DFT results

NaLiZnSe2 in C2/m, (010) surface, 8.1 Å film / PBEsol / electron affinity: 2.99 eV
Mn2Fe5Ni7 in P4/mmm, Co substituting for Ni (site 1 of 4), 14.3% Co / SOGGA11 / density of states within about 0.4 eV of the Fermi energy: 1.204 states/eV per atom / spin polarization P close to the Fermi level: 0.42 % / net μ_spin per cell: 16.41 μ_B / maximum local spin moment: 2.390 μ_B
Zr4SiC2 in Cmcm / HSE06 / volume per atom: 16.0 Å3/atom
GeNb2Si5Ti in C2, #5 / r2SCAN / speed of sound (shear waves, polycrystal): 4.972 km/s / Θ_D (elastic): 666.2 K
In3Te4 in R-3m, #166 / LDA / density of states within about 0.4 eV of the Fermi energy: 0.250 states/eV per atom
Ag13In3 in Amm2, #38, neutral indium on the silver site (In_Ag) (site 4 of 7), 32-atom simulation cell / r2SCAN / mean outward NN displacement Δr around the defect: 0.026 Å / largest displacement of a host atom: 0.072 Å
TiNbSb in I4mm, (100) surface, 8.8 Å film / vdW-DF3-opt2 / WF: 3.98 eV
Au5AgSb in P4/mmm / r2SCAN / density of states within about 0.4 eV of the Fermi energy: 0.350 states/eV per atom
rock-salt ScS in Fm-3m, Li substituting for Sc, 6.25% Li / TM / density of states within about 0.4 eV of the Fermi energy: 0.490 states/eV per atom
Cd3PbSe2Te2 in Pm, #6 / HSE06 / a: 7.618 Å / cell length b: 4.593 Å / unit cell dimension c: 8.378 Å
MgMnO6Te in P312, #149, neutral manganese interstitial (Mn_i), 27-atom simulation cell / r2SCAN+rVV10 (remark: not the ground state) / calculated width of the largest electronic gap close to E_F: 0.889 eV / calculated E_LUMO − E_HOMO: 0.000 eV
HfN7NbTi5 in Imm2, #44, molybdenum incorporated on the titanium sublattice (Mo_Ti) (site 5 of 5), x_Mo = 10% / PBEsol (remark: doubtful: the cells may differ in a second way, such as a distortion that only some of them made, so their differences needn't come from the stated change) / density of states within about 0.4 eV of the Fermi energy: 0.414 states/eV per atom